Calculated properties

Calculations on a (10-10) slab of Bi6SeO12 in No. 148 with r2SCAN yield a surface energy σ of 0.31 J/m^2. With learned potential, on a structure that it relaxed and DFT didn't, we obtain for a (001) slab of VNiCuO4 in No. 74 (slab: large) a ML-potential ΔE_ads(CO) on the ML-relaxed, not DFT-relaxed, structure of -1.08 eV. With r²SCAN+U, we obtain for the (0001) surface of ilmenite-type CuVO3 in R-3 (on: anion) a H adsorption energy at an anion site of -0.39 eV. Calculations on VTiSe4 in No. 10 with r²SCAN+rVV10 yield an atomic volume of 21.2 Å3/atom.